First-principles data

Task: estimate the HSE06 hybrid DFT result for triclinic copper(II) metavanadate (P1̄, no. 2) (+2% axial strain along [001] at fixed cross-section).
Answer: net spin moment 0.1 μ_B/atom

Task: estimate the SCAN+rVV10 result for AuCuFe2O4 (P-6m2) (-2.4% biaxial strain in the (0001) plane).
Answer: net spin moment 1.2 μ_B/atom

Task: estimate the r2SCAN meta-GGA result for Y2ScRu9 (R-3m) (on the lattice of Y2ScFe9).
Answer: net spin moment 0.2 μ_B/atom

Task: estimate the HSEsol result for orthorhombic Ti₂Mo₅Co (Pmmm, no. 47) (+2% uniaxial strain parallel to [100]).
Answer: net spin moment 0.2 μ_B/atom

Task: estimate the DFT (PBEsol) result for orthorhombic CoPd₅ (Amm2, no. 38).
Answer: net spin moment 0.6 μ_B/atom

Q: What does AM05 give for rhombohedral MnAl₂TiO₆ (R3, no. 146) ((0001) plane strained biaxially by +1%) (remark: not the ground state)?
A: The net spin moment is 0.5 μ_B/atom.

Q: What does DFT (PBEsol) give for tetragonal Pu₂SOH₂ (P4̄m2, no. 115)?
A: The net spin moment is 1.7 μ_B/atom.

Task: estimate the DFT (PBEsol) result for AlB2-type chromium diboride (P6/mmm, no. 191).
Answer: net spin moment 0.2 μ_B/atom

Q: What does PBE+U give for orthorhombic Eu₂Ta₂O₇ (Cmcm, no. 63)?
A: The net spin moment is 1.3 μ_B/atom.

Task: estimate the r2SCAN meta-GGA result for Mg2Cr2O7 (C2/m) (spins parallel) (remark: doubtful: the cell isn't fully relaxed).
Answer: net spin moment 0.2 μ_B/atom

Q: What does HSE06 hybrid DFT give for monoclinic Fe₇Pb₇F₃₄ (C2/m, no. 12) (remark: not the ground state)?
A: The net spin moment is 0.7 μ_B/atom.

Q: What does r2SCAN meta-GGA give for L12 CrPd₃ (Pm3̄m, no. 221) ((001) plane strained biaxially by -0.8%)?
A: The net spin moment is 0.0 μ_B/atom.